Crystal  Space group  Functional  Result
RbAlO2 (rubidium aluminate)  I-42d  rVV10  hole conductivity effective mass (directional harmonic mean) 1.852 m0
In2GaAl2N5  I-4m2  DFT (PBEsol)  hole conductivity effective mass (directional harmonic mean) 0.339 m0; GH 81.36 GPa; polycrystalline Young's modulus (Hill) 210.4 GPa; C11 307.9 GPa; C12 63.26 GPa